| Compound | Symmetry | Case | Theory | Remark | Result |
|---|---|---|---|---|---|
| epsilon-FeSi-type nickel monosilicide | - | - | DFT (PBE) | doubtful: the average over energy may be far from the value at the Fermi level itself, and can even change the other way | average DOS within approximately ±0.4 eV of the Fermi level 0.380 states/eV per atom |
| InGaSe₂ | P6₃mc | freestanding sheet, 1 ML | HSE06@PBE | - | theoretical smallest valence-to-conduction band gap at the same k-point 2.462 eV |